First-principles data

Task: estimate the DFT (LDA) result for P substituting for Te (next to 3 Cd and 1 Hg) in Cd2HgTe3 in P3m1 (1 in 12).
Answer: calculated width of the largest electronic gap close to EF 0.203 eV and calculated electronic gap between occupied and empty levels 0.000 eV

Task: estimate the GW (G₀W₀@r2SCAN) result for a neutral vacancy on the As sublattice in monoclinic ordered AlP₀.₆As₀.₄ in C2, No. 5 (30 atoms per supercell).
Answer: calculated width of the largest electronic gap close to EF 0.919 eV and calculated electronic gap between occupied and empty levels 0.685 eV